Ga3Al3S6TeSe2 (space group Cm, No. 8) / PET-OMat-S (machine-learned potential) / cell volume per atom: 24 Å^3/atom
Zr3HfMg2N6 (space group C2/m, No. 12) / SevenNet-0 (machine-learned potential) / cell volume per atom: 12 Å^3/atom
ZnIrCrTi (space group F-43m, No. 216) / PBEsol / cell volume per atom: 14 Å^3/atom
CoPdSb4 (space group P21/c, No. 14) / GAM / cell volume per atom: 23 Å^3/atom
Rb2Pt4Se3S3 (space group P1) / PET-OMat-S+D3(BJ) (machine-learned potential) / cell volume per atom: 25 Å^3/atom
PdZrGe (space group Pnma, No. 62) / MACE-MPA-0 (machine-learned potential) / cell volume per atom: 17 Å^3/atom
Zn2Hg2S3Se (space group Cm, No. 8) / HSE06 / cell volume per atom: 24 Å^3/atom
tricopper germanide (Cu3Ge) (space group P63/mmc, No. 194) / r2SCAN (remark: doubtful) / cell volume per atom: 12 Å^3/atom
AuSn4Sb5 (space group Fmmm) / HSE06 / cell volume per atom: 27 Å^3/atom
pyrochlore Lu2Ti2O7 (space group Fd-3m) / MACE-MPA-0 (machine-learned potential) / cell volume per atom: 11 Å^3/atom
SrAsP2 (space group Cm) / r2SCAN / cell volume per atom: 23 Å^3/atom
Ga5ZnLa6 (space group Immm, No. 71) / PET-MAD-S 1.6 (machine-learned potential) / cell volume per atom: 27 Å^3/atom
Zr6CN3 (space group C2, No. 5) / PBEsol / cell volume per atom: 15 Å^3/atom
Zn6AuAgIr (space group Cm, No. 8) / SevenNet-l3i5 (machine-learned potential) / cell volume per atom: 15 Å^3/atom
Ir2Cu3Al5 (space group C2/m) / MACE-MPA-0 (machine-learned potential) / cell volume per atom: 15 Å^3/atom
NiNbSi (space group Pnma, No. 62) / PBEsol / cell volume per atom: 13 Å^3/atom